We ran PBEsol on the band of the umbrella of CH3 bonded to Si (3 modes per cell) at the reacting site before the step O-SiMe3* + Sn(NMe2)4 → O-Sn(NMe2)3* + SiMe3(NMe2) (earlier: SiMe3(NMe2) binds at O-H and loses NMe2 as HNMe2) on α-cristobalite SiO₂(101) surface with 4.9 single silanol groups per nm² (slab model with a cell area of 1.6 nm²) (remark: not checked against measurements) and found that its infrared intensity (per cell, field normal to the surface) is 20 km/mol.